Relaxed structures from a DFT study of these cases:
- the etch step (*Si)(*SiH)2SiBr + Br2(g) → (*Si)(*SiH)SiBr2 + *SiHBr (Br2 breaking the Si-Si chain bond) on Si(110), with one H on each top Si atom
- the etch step Br2(g) → Br (held as an anion, near the surface but with no covalent bond to it) + Br (on a further Si and its neighbour Si), with the surface's Si-Si parted (the first reaction of Br2 near the Si-Si chain bond of (*Si)(*SiH)2SiBr) on Si(110), with one H on each top Si atom

They can include metastable forms, forms that only their symmetry keeps from distorting, and reference structures, such as a clean host or a free molecule. Many lattices were held, and may come from another functional. Learned potentials proposed many of the starting structures, and made any amorphous part.

A slab (3 Br, 23 H and 60 Si atoms), relaxed in r2SCAN+rVV10 with the first 24 atoms held:
86
Lattice="11.531 0 0 0 10.8715 0 0 0 27.5" pbc="T T F"
H 0 0.874 6
H 3.844 0.874 6
H 7.687 0.874 6
H 1.922 3.203 6
H 5.766 3.203 6
H 9.609 3.203 6
H 0 6.309 6
H 3.844 6.309 6
H 7.687 6.309 6
H 1.922 8.639 6
H 5.766 8.639 6
H 9.609 8.639 6
Si 0 0 7.214
Si 3.844 0 7.214
Si 7.687 0 7.214
Si 1.922 4.077 7.214
Si 5.766 4.077 7.214
Si 9.609 4.077 7.214
Si 0 5.436 7.214
Si 3.844 5.436 7.214
Si 7.687 5.436 7.214
Si 1.922 9.513 7.214
Si 5.766 9.513 7.214
Si 9.609 9.513 7.214
Si -0.001 1.362 9.123
Si 3.844 1.359 9.129
Si 7.688 1.359 9.127
Si 1.923 2.716 9.125
Si 5.766 2.716 9.128
Si 9.608 2.717 9.125
Si 0.001 6.795 9.126
Si 3.845 6.798 9.12
Si 7.686 6.795 9.125
Si 1.922 8.155 9.126
Si 5.767 8.156 9.127
Si 9.609 8.153 9.125
Si -0.001 0.007 11.041
Si 7.688 0.006 11.049
Si 1.923 4.071 11.044
Si 9.608 4.072 11.044
Si 0 5.426 11.037
Si 3.845 5.429 11.028
Si 7.687 5.432 11.04
Si 1.919 9.521 11.037
Si 5.767 9.52 11.043
Si 9.611 9.518 11.037
Si 3.845 0.006 11.053
Si 5.767 4.072 11.053
Si 0 6.782 12.95
Si 3.842 6.82 12.918
Si 7.691 6.808 12.942
Si 9.62 8.15 12.944
Si 1.908 8.152 12.943
Si 3.84 1.35 12.989
Si 7.694 1.353 12.982
Si 11.529 1.355 12.969
Si 1.922 2.713 12.966
Si 5.766 2.706 12.981
Si 9.61 2.72 12.969
Si 5.77 8.167 12.962
Si 5.777 4.147 14.845
Si 3.825 5.431 14.798
Si 1.913 4.084 14.876
Si 9.607 4.09 14.878
Si 11.528 5.433 14.873
Si 7.706 5.464 14.862
Si 1.915 9.491 14.863
Si 5.769 9.516 14.888
Si 9.618 9.496 14.859
Si 0.003 10.844 14.869
Si 3.829 10.833 14.888
Si 7.704 10.839 14.881
H 3.834 6.365 15.996
H 0.002 0.839 16.086
H 3.775 0.811 16.11
H 7.757 0.817 16.103
H 1.949 3.228 16.098
H 9.595 3.225 16.094
H 0.004 6.313 16.08
H 7.678 6.325 16.081
H 1.907 8.606 16.067
H 5.775 8.622 16.084
H 9.625 8.615 16.065
Br 5.757 3.01 16.786
Br 4.03 6.68 18.067
Br 4.222 7.25 20.326

A slab (3 Br, 23 H and 60 Si atoms), relaxed in r2SCAN+rVV10 with the first 24 atoms held:
86
Lattice="11.531 0 0 0 10.8715 0 0 0 27.5" pbc="T T F"
H 0 0.874 6
H 3.844 0.874 6
H 7.687 0.874 6
H 1.922 3.203 6
H 5.766 3.203 6
H 9.609 3.203 6
H 0 6.309 6
H 3.844 6.309 6
H 7.687 6.309 6
H 1.922 8.639 6
H 5.766 8.639 6
H 9.609 8.639 6
Si 0 0 7.214
Si 3.844 0 7.214
Si 7.687 0 7.214
Si 1.922 4.077 7.214
Si 5.766 4.077 7.214
Si 9.609 4.077 7.214
Si 0 5.436 7.214
Si 3.844 5.436 7.214
Si 7.687 5.436 7.214
Si 1.922 9.513 7.214
Si 5.766 9.513 7.214
Si 9.609 9.513 7.214
Si 0 1.362 9.123
Si 3.844 1.359 9.127
Si 7.687 1.359 9.128
Si 1.923 2.716 9.124
Si 5.766 2.716 9.129
Si 9.608 2.716 9.125
Si 0 6.795 9.126
Si 3.844 6.796 9.123
Si 7.686 6.796 9.123
Si 1.922 8.154 9.126
Si 5.765 8.156 9.127
Si 9.608 8.154 9.126
Si 0 0.006 11.04
Si 3.845 0.006 11.05
Si 1.923 4.071 11.044
Si 9.607 4.071 11.044
Si 0 5.425 11.037
Si 3.843 5.431 11.034
Si 7.686 5.431 11.035
Si 1.92 9.521 11.038
Si 5.765 9.519 11.044
Si 9.61 9.521 11.038
Si 7.685 0.007 11.052
Si 5.765 4.074 11.052
Si -0.001 6.782 12.95
Si 3.841 6.809 12.932
Si 7.69 6.81 12.932
Si 1.911 8.149 12.942
Si 9.62 8.15 12.942
Si 0 1.356 12.966
Si 3.84 1.352 12.984
Si 7.691 1.354 12.986
Si 1.922 2.716 12.967
Si 5.764 2.712 12.985
Si 9.609 2.716 12.967
Si 5.765 8.163 12.961
Si 5.765 4.185 14.829
Si 1.921 4.088 14.873
Si 9.608 4.088 14.871
Si 11.53 5.429 14.87
Si 3.812 5.473 14.856
Si 7.717 5.472 14.853
Si 1.911 9.494 14.858
Si 5.765 9.508 14.889
Si 9.617 9.494 14.859
Si 3.829 10.834 14.882
Si 7.7 10.833 14.882
Si 11.529 10.847 14.866
H 3.772 0.824 16.097
H 7.751 0.813 16.104
H 11.529 0.84 16.084
H 1.941 3.228 16.094
H 9.588 3.23 16.094
H 11.529 6.308 16.078
H 3.813 6.36 16.054
H 7.714 6.351 16.057
H 1.899 8.612 16.064
H 5.768 8.617 16.089
H 9.627 8.615 16.067
Br 5.771 2.987 16.779
Br 5.738 5.535 18.435
Br 5.697 7.601 19.51

A slab (3 Br, 23 H and 60 Si atoms), relaxed in r2SCAN+rVV10 with the first 24 atoms held:
86
Lattice="11.531 0 0 0 10.8715 0 0 0 27.5" pbc="T T F"
H 0 0.874 6
H 3.844 0.874 6
H 7.687 0.874 6
H 1.922 3.203 6
H 5.766 3.203 6
H 9.609 3.203 6
H 0 6.309 6
H 3.844 6.309 6
H 7.687 6.309 6
H 1.922 8.639 6
H 5.766 8.639 6
H 9.609 8.639 6
Si 0 0 7.214
Si 3.844 0 7.214
Si 7.687 0 7.214
Si 1.922 4.077 7.214
Si 5.766 4.077 7.214
Si 9.609 4.077 7.214
Si 0 5.436 7.214
Si 3.844 5.436 7.214
Si 7.687 5.436 7.214
Si 1.922 9.513 7.214
Si 5.766 9.513 7.214
Si 9.609 9.513 7.214
Si 0 1.362 9.124
Si 3.844 1.359 9.128
Si 7.687 1.359 9.128
Si 1.923 2.716 9.125
Si 5.766 2.716 9.128
Si 9.608 2.716 9.125
Si 0 6.795 9.125
Si 3.845 6.797 9.122
Si 7.686 6.796 9.125
Si 1.922 8.154 9.126
Si 5.766 8.156 9.127
Si 9.609 8.154 9.125
Si 0 0.007 11.042
Si 1.924 4.071 11.045
Si 9.608 4.072 11.043
Si 0 5.425 11.036
Si 3.844 5.431 11.033
Si 7.686 5.432 11.039
Si 1.92 9.52 11.038
Si 5.766 9.52 11.043
Si 9.611 9.52 11.038
Si 3.845 0.006 11.051
Si 7.687 0.007 11.051
Si 5.765 4.073 11.052
Si 0 6.781 12.95
Si 3.842 6.808 12.93
Si 7.689 6.809 12.941
Si 1.912 8.147 12.941
Si 9.62 8.147 12.942
Si 0 1.358 12.968
Si 3.84 1.355 12.984
Si 7.69 1.357 12.982
Si 1.922 2.718 12.97
Si 5.764 2.714 12.985
Si 9.609 2.718 12.967
Si 5.765 8.164 12.96
Si 5.761 4.161 14.845
Si 3.822 5.466 14.848
Si 1.924 4.092 14.876
Si 9.606 4.089 14.875
Si 11.53 5.429 14.871
Si 7.704 5.46 14.858
Si 1.915 9.492 14.857
Si 5.766 9.517 14.881
Si 9.618 9.496 14.854
Si 0.002 10.845 14.866
Si 3.827 10.837 14.882
Si 7.704 10.838 14.878
H 3.83 6.36 16.041
H 0.001 0.836 16.087
H 3.771 0.81 16.107
H 7.759 0.81 16.105
H 1.942 3.23 16.097
H 9.592 3.224 16.093
H 7.69 6.328 16.075
H 11.529 6.311 16.078
H 1.908 8.613 16.066
H 5.769 8.627 16.083
H 9.624 8.618 16.065
Br 5.767 2.989 16.776
Br 5.491 6.588 18.615
Br 3.521 5.52 19.071

A slab (3 Br, 23 H and 60 Si atoms), relaxed in r2SCAN+rVV10 with the first 24 atoms held:
86
Lattice="11.531 0 0 0 10.8715 0 0 0 27.5" pbc="T T F"
H 0 0.874 6
H 3.844 0.874 6
H 7.687 0.874 6
H 1.922 3.203 6
H 5.766 3.203 6
H 9.609 3.203 6
H 0 6.309 6
H 3.844 6.309 6
H 7.687 6.309 6
H 1.922 8.639 6
H 5.766 8.639 6
H 9.609 8.639 6
Si 0 0 7.214
Si 3.844 0 7.214
Si 7.687 0 7.214
Si 1.922 4.077 7.214
Si 5.766 4.077 7.214
Si 9.609 4.077 7.214
Si 0 5.436 7.214
Si 3.844 5.436 7.214
Si 7.687 5.436 7.214
Si 1.922 9.513 7.214
Si 5.766 9.513 7.214
Si 9.609 9.513 7.214
Si 3.853 1.355 9.126
Si 7.68 1.356 9.127
Si 11.527 1.366 9.119
Si 1.93 2.713 9.127
Si 5.765 2.724 9.13
Si 9.601 2.717 9.122
Si 0.002 6.803 9.126
Si 3.847 6.794 9.13
Si 7.686 6.795 9.127
Si 1.928 8.156 9.127
Si 5.766 8.151 9.124
Si 9.605 8.155 9.128
Si 1.932 4.085 11.041
Si 9.602 4.09 11.031
Si 0.005 5.428 11.032
Si 3.88 5.405 11.031
Si 7.651 5.406 11.022
Si 1.93 9.541 11.028
Si 5.768 9.523 11.031
Si 9.59 9.51 11.049
Si 11.52 10.862 11.024
Si 3.862 0.029 11.069
Si 7.676 0.024 11.068
Si 5.769 4.002 11.1
Si -0.001 1.372 12.915
Si 1.97 2.663 12.912
Si 9.576 2.676 12.9
Si 7.641 6.776 12.928
Si 3.866 6.858 12.886
Si 1.9 8.183 12.946
Si 3.982 1.447 12.954
Si 7.58 1.441 12.953
Si 0.004 6.768 12.96
Si 9.603 8.117 12.958
Si 5.78 8.208 12.987
Si 5.781 2.977 13.219
Si 3.852 0.044 14.832
Si 7.73 0.02 14.819
Si 11.519 0.022 14.816
Si 1.887 3.96 14.847
Si 9.631 3.988 14.822
Si 11.522 5.348 14.846
Si 9.622 9.524 14.828
Si 1.925 9.59 14.833
Si 7.964 5.613 14.944
Si 3.253 5.827 14.878
Si 5.786 9.588 14.89
H 2.449 6.841 15.61
H 8.532 6.669 15.845
H 11.499 0.885 16.039
H 7.826 0.81 16.079
H 3.795 0.863 16.08
H 1.981 3.204 16.129
H 9.602 3.16 16.066
H 11.521 6.171 16.093
H 5.802 8.714 16.102
H 9.643 8.722 16.089
H 1.894 8.796 16.097
Si 6.628 4.78 16.66
Br 4.643 6.012 16.885
Br 5.931 2.724 16.969
Br 7.634 5.373 18.554

A slab (3 Br, 23 H and 60 Si atoms), relaxed in r2SCAN+rVV10 with the first 24 atoms held:
86
Lattice="11.531 0 0 0 10.8715 0 0 0 27.5" pbc="T T F"
H 0 0.874 6
H 3.844 0.874 6
H 7.687 0.874 6
H 1.922 3.203 6
H 5.766 3.203 6
H 9.609 3.203 6
H 0 6.309 6
H 3.844 6.309 6
H 7.687 6.309 6
H 1.922 8.639 6
H 5.766 8.639 6
H 9.609 8.639 6
Si 0 0 7.214
Si 3.844 0 7.214
Si 7.687 0 7.214
Si 1.922 4.077 7.214
Si 5.766 4.077 7.214
Si 9.609 4.077 7.214
Si 0 5.436 7.214
Si 3.844 5.436 7.214
Si 7.687 5.436 7.214
Si 1.922 9.513 7.214
Si 5.766 9.513 7.214
Si 9.609 9.513 7.214
Si 0 1.363 9.123
Si 3.844 1.359 9.128
Si 7.686 1.359 9.128
Si 1.924 2.717 9.125
Si 5.765 2.718 9.13
Si 9.608 2.716 9.125
Si -0.001 6.794 9.126
Si 3.844 6.796 9.126
Si 7.686 6.796 9.122
Si 1.92 8.154 9.126
Si 5.766 8.155 9.127
Si 9.609 8.153 9.125
Si 3.842 0.002 11.048
Si 11.529 0.01 11.042
Si 1.923 4.073 11.044
Si 9.608 4.072 11.044
Si 0 5.427 11.039
Si 3.844 5.433 11.04
Si 7.687 5.431 11.036
Si 1.917 9.519 11.039
Si 5.766 9.518 11.044
Si 9.612 9.52 11.037
Si 7.687 0.005 11.051
Si 5.765 4.073 11.055
Si 3.839 6.809 12.942
Si 7.692 6.822 12.929
Si 1.91 8.151 12.946
Si 9.625 8.156 12.947
Si 3.836 1.347 12.979
Si 7.694 1.353 12.983
Si 11.528 1.361 12.967
Si 1.922 2.717 12.964
Si 5.763 2.7 12.978
Si 9.608 2.724 12.971
Si 0 6.781 12.954
Si 5.762 8.165 12.965
Si 5.751 4.14 14.839
Si 7.695 5.433 14.815
Si 1.921 4.084 14.872
Si 9.612 4.09 14.886
Si 0.004 5.432 14.879
Si 3.822 5.456 14.856
Si 1.913 9.498 14.86
Si 5.769 9.519 14.886
Si 9.621 9.501 14.863
Si 3.829 10.837 14.882
Si 7.705 10.841 14.883
Si 0.002 10.853 14.866
H 7.612 6.339 16.029
H 0.006 0.845 16.085
H 3.78 0.82 16.101
H 7.754 0.818 16.106
H 1.939 3.217 16.088
H 9.58 3.219 16.096
H 0.023 6.311 16.085
H 3.85 6.314 16.078
H 1.902 8.619 16.067
H 5.772 8.63 16.087
H 9.629 8.62 16.069
Br 5.776 3.021 16.795
Br 8.732 6.201 17.941
Br 9.922 6.271 19.942

A slab (3 Br, 23 H and 60 Si atoms), relaxed in r2SCAN+rVV10 with the first 24 atoms held:
86
Lattice="11.531 0 0 0 10.8715 0 0 0 27.5" pbc="T T F"
H 0 0.874 6
H 3.844 0.874 6
H 7.687 0.874 6
H 1.922 3.203 6
H 5.766 3.203 6
H 9.609 3.203 6
H 0 6.309 6
H 3.844 6.309 6
H 7.687 6.309 6
H 1.922 8.639 6
H 5.766 8.639 6
H 9.609 8.639 6
Si 0 0 7.214
Si 3.844 0 7.214
Si 7.687 0 7.214
Si 1.922 4.077 7.214
Si 5.766 4.077 7.214
Si 9.609 4.077 7.214
Si 0 5.436 7.214
Si 3.844 5.436 7.214
Si 7.687 5.436 7.214
Si 1.922 9.513 7.214
Si 5.766 9.513 7.214
Si 9.609 9.513 7.214
Si 3.844 1.364 9.119
Si 7.689 1.359 9.132
Si 11.53 1.364 9.126
Si 1.922 2.717 9.118
Si 5.769 2.716 9.124
Si 9.606 2.72 9.138
Si 3.845 6.799 9.123
Si 7.687 6.794 9.128
Si 11.526 6.794 9.12
Si 1.916 8.154 9.125
Si 5.768 8.155 9.127
Si 9.608 8.153 9.125
Si 3.839 -0.001 11.024
Si 11.521 0.011 11.045
Si 1.924 4.076 11.029
Si 5.765 4.071 11.047
Si 0 5.426 11.028
Si 3.848 5.435 11.035
Si 7.682 5.433 11.049
Si 1.915 9.522 11.034
Si 5.763 9.528 11.035
Si 9.612 9.511 11.041
Si 7.694 0.001 11.052
Si 9.603 4.08 11.069
Si 3.825 1.337 12.946
Si 1.918 2.7 12.927
Si 5.766 2.662 12.94
Si 0.014 6.791 12.926
Si 3.858 6.813 12.934
Si 7.704 6.857 12.916
Si 1.927 8.152 12.936
Si 7.687 1.311 13.011
Si 11.516 1.358 12.982
Si 9.567 2.719 12.994
Si 5.758 8.21 12.974
Si 9.643 8.172 12.972
Si 1.981 4.05 14.824
Si 5.697 4.059 14.803
Si 0.133 5.432 14.82
Si 3.827 5.432 14.826
Si 1.921 9.492 14.848
Si 7.135 5.857 14.94
Si 5.737 9.549 14.924
Si 9.627 9.484 14.909
Si 0.007 10.834 14.876
Si 7.705 10.818 14.933
Si 3.809 10.865 14.861
Si 9.966 3.871 15.019
H 6.463 6.878 15.775
H 10.346 2.844 16.026
H 0.055 0.808 16.103
H 7.777 0.837 16.123
H 3.722 0.864 16.066
H 1.956 3.21 16.057
H 3.871 6.249 16.072
H 0.138 6.274 16.051
H 1.923 8.614 16.056
H 9.655 8.579 16.094
H 5.673 8.71 16.152
Br 8.706 5.323 16.53
Br 5.747 2.984 16.76
Br 7.591 7.59 18.079

A slab (3 Br, 23 H and 60 Si atoms), relaxed in r2SCAN+rVV10 with the first 24 atoms held:
86
Lattice="11.531 0 0 0 10.8715 0 0 0 27.5" pbc="T T F"
H 0 0.874 6
H 3.844 0.874 6
H 7.687 0.874 6
H 1.922 3.203 6
H 5.766 3.203 6
H 9.609 3.203 6
H 0 6.309 6
H 3.844 6.309 6
H 7.687 6.309 6
H 1.922 8.639 6
H 5.766 8.639 6
H 9.609 8.639 6
Si 0 0 7.214
Si 3.844 0 7.214
Si 7.687 0 7.214
Si 1.922 4.077 7.214
Si 5.766 4.077 7.214
Si 9.609 4.077 7.214
Si 0 5.436 7.214
Si 3.844 5.436 7.214
Si 7.687 5.436 7.214
Si 1.922 9.513 7.214
Si 5.766 9.513 7.214
Si 9.609 9.513 7.214
Si 0 1.362 9.123
Si 3.844 1.359 9.128
Si 7.687 1.359 9.128
Si 1.923 2.717 9.125
Si 5.765 2.716 9.129
Si 9.608 2.716 9.124
Si 0.001 6.795 9.126
Si 3.845 6.796 9.123
Si 7.686 6.796 9.123
Si 1.923 8.154 9.126
Si 5.766 8.155 9.127
Si 9.609 8.154 9.125
Si 0 0.006 11.041
Si 1.924 4.071 11.044
Si 9.608 4.072 11.042
Si 0.001 5.425 11.037
Si 3.843 5.432 11.036
Si 7.687 5.431 11.035
Si 1.92 9.52 11.038
Si 5.766 9.518 11.043
Si 9.611 9.519 11.037
Si 3.846 0.005 11.05
Si 7.686 0.006 11.05
Si 5.765 4.074 11.054
Si 3.841 6.81 12.934
Si 7.69 6.809 12.933
Si 1.911 8.15 12.944
Si 9.621 8.149 12.943
Si 0 1.355 12.967
Si 3.841 1.351 12.985
Si 7.692 1.353 12.983
Si 1.923 2.715 12.967
Si 5.766 2.71 12.986
Si 9.61 2.716 12.965
Si 0 6.782 12.951
Si 5.766 8.163 12.962
Si 5.765 4.182 14.829
Si 1.922 4.086 14.872
Si 9.608 4.086 14.871
Si 0 5.427 14.87
Si 3.813 5.47 14.856
Si 7.718 5.47 14.854
Si 1.913 9.495 14.861
Si 5.767 9.509 14.889
Si 9.619 9.495 14.859
Si 0 10.847 14.868
Si 3.831 10.833 14.881
Si 7.702 10.834 14.88
H -0.001 0.842 16.086
H 3.78 0.816 16.101
H 7.752 0.815 16.101
H 1.94 3.225 16.093
H 9.589 3.223 16.09
H 3.819 6.35 16.059
H 11.53 6.306 16.078
H 7.712 6.35 16.057
H 1.906 8.614 16.068
H 5.769 8.619 16.089
H 9.625 8.615 16.067
Br 5.768 2.99 16.783
Br 5.774 5.527 18.463
Br 5.779 7.578 19.564

A slab (3 Br, 23 H and 60 Si atoms), relaxed in r2SCAN+rVV10 with the first 24 atoms held:
86
Lattice="11.531 0 0 0 10.8715 0 0 0 27.5" pbc="T T F"
H 0 0.874 6
H 3.844 0.874 6
H 7.687 0.874 6
H 1.922 3.203 6
H 5.766 3.203 6
H 9.609 3.203 6
H 0 6.309 6
H 3.844 6.309 6
H 7.687 6.309 6
H 1.922 8.639 6
H 5.766 8.639 6
H 9.609 8.639 6
Si 0 0 7.214
Si 3.844 0 7.214
Si 7.687 0 7.214
Si 1.922 4.077 7.214
Si 5.766 4.077 7.214
Si 9.609 4.077 7.214
Si 0 5.436 7.214
Si 3.844 5.436 7.214
Si 7.687 5.436 7.214
Si 1.922 9.513 7.214
Si 5.766 9.513 7.214
Si 9.609 9.513 7.214
Si -0.001 1.363 9.123
Si 3.845 1.36 9.127
Si 7.687 1.359 9.128
Si 1.923 2.717 9.126
Si 5.766 2.717 9.129
Si 9.606 2.717 9.125
Si -0.001 6.794 9.126
Si 3.846 6.794 9.125
Si 7.686 6.795 9.126
Si 1.922 8.15 9.121
Si 5.766 8.155 9.127
Si 9.608 8.153 9.125
Si 3.846 0.006 11.05
Si 11.528 0.007 11.04
Si 1.925 4.07 11.047
Si 9.606 4.071 11.044
Si 0 5.422 11.035
Si 3.846 5.43 11.04
Si 7.686 5.433 11.041
Si 1.919 9.524 11.025
Si 5.767 9.519 11.044
Si 9.61 9.519 11.038
Si 7.687 0.006 11.051
Si 5.766 4.072 11.054
Si 3.846 6.806 12.942
Si 7.689 6.809 12.944
Si 11.526 6.778 12.948
Si 1.911 8.136 12.915
Si 9.619 8.15 12.944
Si 0 1.359 12.965
Si 3.84 1.352 12.983
Si 7.692 1.353 12.984
Si 1.923 2.718 12.973
Si 5.766 2.709 12.984
Si 9.609 2.72 12.97
Si 5.766 8.165 12.964
Si 5.764 4.154 14.843
Si 1.912 9.52 14.798
Si 1.924 4.09 14.88
Si 9.608 4.091 14.877
Si 0.001 5.431 14.873
Si 3.825 5.461 14.862
Si 7.703 5.458 14.86
Si 5.769 9.513 14.89
Si 9.616 9.492 14.863
Si 3.837 10.84 14.888
Si 7.704 10.839 14.885
Si 11.522 10.852 14.87
H 1.894 8.542 15.965
H 0.016 0.845 16.086
H 3.754 0.815 16.109
H 7.756 0.816 16.108
H 1.935 3.226 16.098
H 9.597 3.225 16.093
H 0.003 6.32 16.074
H 3.845 6.33 16.077
H 7.681 6.322 16.077
H 5.771 8.62 16.087
H 9.63 8.614 16.071
Br 5.76 3.002 16.782
Br 2.023 8.888 18.056
Br 2.138 9.019 20.389

A slab (3 Br, 23 H and 60 Si atoms), relaxed in r2SCAN+rVV10 with the first 24 atoms held:
86
Lattice="11.531 0 0 0 10.8715 0 0 0 27.5" pbc="T T F"
H 0 0.874 6
H 3.844 0.874 6
H 7.687 0.874 6
H 1.922 3.203 6
H 5.766 3.203 6
H 9.609 3.203 6
H 0 6.309 6
H 3.844 6.309 6
H 7.687 6.309 6
H 1.922 8.639 6
H 5.766 8.639 6
H 9.609 8.639 6
Si 0 0 7.214
Si 3.844 0 7.214
Si 7.687 0 7.214
Si 1.922 4.077 7.214
Si 5.766 4.077 7.214
Si 9.609 4.077 7.214
Si 0 5.436 7.214
Si 3.844 5.436 7.214
Si 7.687 5.436 7.214
Si 1.922 9.513 7.214
Si 5.766 9.513 7.214
Si 9.609 9.513 7.214
Si 0 1.362 9.124
Si 3.844 1.359 9.127
Si 7.687 1.359 9.129
Si 1.923 2.717 9.125
Si 5.765 2.716 9.129
Si 9.608 2.716 9.126
Si 0 6.794 9.125
Si 3.845 6.795 9.126
Si 7.686 6.796 9.122
Si 1.922 8.153 9.125
Si 5.765 8.155 9.127
Si 9.609 8.154 9.125
Si 0 0.008 11.042
Si 3.843 0.005 11.048
Si 1.924 4.071 11.045
Si 9.607 4.07 11.046
Si 0 5.424 11.036
Si 3.844 5.431 11.04
Si 7.687 5.43 11.032
Si 1.919 9.52 11.037
Si 5.765 9.52 11.043
Si 9.612 9.52 11.036
Si 7.688 0.006 11.053
Si 5.766 4.072 11.055
Si 0 6.783 12.947
Si 3.84 6.808 12.941
Si 7.69 6.81 12.926
Si 1.912 8.15 12.942
Si 9.62 8.148 12.939
Si 7.694 1.35 12.989
Si 3.839 1.353 12.978
Si 11.529 1.358 12.969
Si 1.921 2.717 12.969
Si 5.766 2.703 12.983
Si 9.608 2.721 12.974
Si 5.765 8.161 12.958
Si 5.765 4.154 14.837
Si 7.697 5.465 14.841
Si 1.921 4.091 14.876
Si 9.603 4.1 14.879
Si 0 5.434 14.87
Si 3.827 5.457 14.857
Si 1.916 9.499 14.855
Si 5.764 9.512 14.881
Si 9.62 9.486 14.858
Si 3.831 10.84 14.877
Si 7.704 10.828 14.886
Si 11.529 10.844 14.867
H 7.648 6.354 16.035
H 3.786 0.819 16.1
H 7.751 0.791 16.12
H 11.526 0.836 16.088
H 1.927 3.23 16.097
H 9.587 3.234 16.097
H 0.005 6.318 16.074
H 3.857 6.319 16.077
H 1.918 8.619 16.062
H 5.758 8.625 16.084
H 9.635 8.601 16.062
Br 5.785 3.038 16.804
Br 9.247 6.051 18.672
Br 7.73 7.76 18.704

A slab (3 Br, 23 H and 60 Si atoms), relaxed in r2SCAN+rVV10 with the first 24 atoms held:
86
Lattice="11.531 0 0 0 10.8715 0 0 0 27.5" pbc="T T F"
H 0 0.874 6
H 3.844 0.874 6
H 7.687 0.874 6
H 1.922 3.203 6
H 5.766 3.203 6
H 9.609 3.203 6
H 0 6.309 6
H 3.844 6.309 6
H 7.687 6.309 6
H 1.922 8.639 6
H 5.766 8.639 6
H 9.609 8.639 6
Si 0 0 7.214
Si 3.844 0 7.214
Si 7.687 0 7.214
Si 1.922 4.077 7.214
Si 5.766 4.077 7.214
Si 9.609 4.077 7.214
Si 0 5.436 7.214
Si 3.844 5.436 7.214
Si 7.687 5.436 7.214
Si 1.922 9.513 7.214
Si 5.766 9.513 7.214
Si 9.609 9.513 7.214
Si 0.001 1.362 9.123
Si 3.844 1.359 9.127
Si 7.687 1.358 9.128
Si 1.924 2.717 9.125
Si 5.765 2.716 9.129
Si 9.608 2.715 9.122
Si 0.001 6.795 9.126
Si 3.844 6.795 9.125
Si 7.685 6.796 9.124
Si 1.922 8.154 9.125
Si 5.764 8.155 9.127
Si 9.609 8.154 9.125
Si 0.001 0.006 11.041
Si 7.687 0.002 11.049
Si 1.924 4.072 11.045
Si 9.608 4.076 11.036
Si 0.002 5.426 11.038
Si 3.844 5.433 11.041
Si 7.685 5.433 11.038
Si 1.919 9.517 11.039
Si 5.763 9.52 11.042
Si 9.613 9.518 11.038
Si 3.842 0.006 11.05
Si 5.764 4.073 11.054
Si 9.609 2.707 12.949
Si 3.842 6.808 12.944
Si 7.688 6.818 12.933
Si 1.912 8.147 12.945
Si 9.623 8.149 12.944
Si 7.689 1.35 12.98
Si 0.005 1.355 12.969
Si 3.838 1.353 12.983
Si 1.922 2.721 12.971
Si 5.765 2.707 12.982
Si 0.001 6.777 12.955
Si 5.763 8.169 12.963
Si 9.592 4.116 14.826
Si 5.759 4.151 14.841
Si 7.685 5.472 14.85
Si 1.924 4.081 14.886
Si 0.003 5.426 14.883
Si 3.822 5.457 14.86
Si 1.916 9.494 14.858
Si 5.768 9.522 14.885
Si 9.622 9.495 14.858
Si 0.004 10.846 14.869
Si 3.828 10.84 14.882
Si 7.709 10.839 14.882
H 9.51 3.195 16.035
H 0.006 0.839 16.085
H 3.776 0.82 16.103
H 7.766 0.821 16.103
H 1.943 3.216 16.101
H 3.851 6.321 16.078
H 7.684 6.325 16.075
H 11.509 6.313 16.082
H 1.909 8.614 16.066
H 5.769 8.631 16.085
H 9.627 8.616 16.067
Br 5.786 3.016 16.791
Br 10.561 3.188 17.909
Br 0.097 2.903 19.969

A slab (3 Br, 23 H and 60 Si atoms), relaxed in r2SCAN+rVV10 with the first 24 atoms held:
86
Lattice="11.531 0 0 0 10.8715 0 0 0 27.5" pbc="T T F"
H 0 0.874 6
H 3.844 0.874 6
H 7.687 0.874 6
H 1.922 3.203 6
H 5.766 3.203 6
H 9.609 3.203 6
H 0 6.309 6
H 3.844 6.309 6
H 7.687 6.309 6
H 1.922 8.639 6
H 5.766 8.639 6
H 9.609 8.639 6
Si 0 0 7.214
Si 3.844 0 7.214
Si 7.687 0 7.214
Si 1.922 4.077 7.214
Si 5.766 4.077 7.214
Si 9.609 4.077 7.214
Si 0 5.436 7.214
Si 3.844 5.436 7.214
Si 7.687 5.436 7.214
Si 1.922 9.513 7.214
Si 5.766 9.513 7.214
Si 9.609 9.513 7.214
Si 3.86 1.366 9.133
Si 7.672 1.368 9.121
Si 11.516 1.372 9.108
Si 1.925 2.703 9.115
Si 9.595 2.717 9.11
Si 0.01 6.8 9.108
Si 3.858 6.783 9.129
Si 7.677 6.781 9.142
Si 9.605 8.138 9.116
Si 1.938 8.157 9.125
Si 5.768 8.155 9.125
Si 5.762 2.743 9.185
Si 7.691 0.004 11.026
Si 11.507 0.015 11.013
Si 1.931 4.053 11.028
Si 9.603 4.071 11.02
Si 0.008 5.407 10.989
Si 3.843 5.411 11.047
Si 5.773 9.515 11.042
Si 9.592 9.509 11.015
Si 1.926 9.594 10.988
Si 3.874 0.041 11.074
Si 7.679 5.413 11.069
Si 5.774 4.044 11.2
Si 3.746 6.903 12.85
Si 11.526 6.853 12.811
Si 0.001 1.368 12.93
Si 9.63 2.734 12.941
Si 5.744 8.117 12.931
Si 9.576 8.118 12.902
Si 1.854 8.253 12.872
Si 7.754 1.304 12.98
Si 1.94 2.698 12.951
Si 7.652 6.738 13.001
Si 3.873 1.338 13.065
Si 5.847 2.643 13.193
H 4.968 4.871 14.548
Si 0.013 5.576 14.718
Si 3.636 5.566 14.73
Si 11.493 0.009 14.828
Si 1.819 4.124 14.802
Si 9.728 4.152 14.806
Si 5.775 9.445 14.837
Si 9.656 9.431 14.818
Si 1.847 9.515 14.84
Si 7.723 10.708 14.804
Si 3.827 10.748 14.916
Si 7.761 5.44 14.995
Si 6.247 3.665 15.411
H 10.088 3.316 15.975
H 0.02 6.418 15.951
H 1.704 8.618 16.015
H 9.701 8.562 16.031
H 7.725 0.558 16.092
H 11.451 0.862 16.054
H 1.693 3.35 16.063
H 5.9 8.598 16.053
H 3.821 0.67 16.172
H 7.864 6.35 16.172
Br 3.783 6.743 16.62
Br 4.492 3.309 16.805
Br 7.645 2.818 17.06
